DFT results

1. bare tungsten(110), inhibitor layer of imidazole (bound by imidazole → C3H3N2* + ½ H2), 1.48 nm² cell, 0.7 molecules per nm²: r2SCAN+rVV10 fractional surface coverage by the molecules' van der Waals spheres 0.13, maximum gap diameter, d_max 10.0 Å, mean top-atom height of the adsorbed molecules above the surface 4.9 Å
2. amorphous HfO2 with 6.7 OH per nm², inhibitor layer of pinacolborane (bound by HBpin + H* → BC6H12O2* + H2), 1.19 nm² cell, 0.8 molecules per nm²: r2SCAN+rVV10 (remark: one patch of a glass that a learned potential made; sensitive to the site) fractional surface coverage by the molecules' van der Waals spheres 0.31, maximum gap diameter, d_max 8.3 Å, mean top-atom height of the adsorbed molecules above the surface 4.0 Å
3. NH₂/NH-terminated amorphous Si₃N₄ (4.3 NH₂/nm², 4.3 NH/nm²), inhibitor layer of benzenethiol (bound by PhSH + NH2* → C6H5S* + NH3), 1.16 nm² cell, 0.9 molecules per nm²: r2SCAN+rVV10 (remark: one patch of a glass that a learned potential made; the slab has a lower form; this layer may not form) fractional surface coverage by the molecules' van der Waals spheres 0.32, maximum gap diameter, d_max 8.1 Å, mean top-atom height of the adsorbed molecules above the surface 3.1 Å
4. amorphous SiO₂ with 4.1×10¹⁴ OH/cm², inhibitor layer of ethanol (bound by EtOH + OH* → C2H5O* + H2O), 1.45 nm² cell, 0.7 molecules per nm²: r2SCAN+rVV10 (remark: one patch of a glass that a learned potential made; the slab has a lower form; this layer may not form) fractional surface coverage by the molecules' van der Waals spheres 0.14, maximum gap diameter, d_max 11.1 Å, mean top-atom height of the adsorbed molecules above the surface 1.4 Å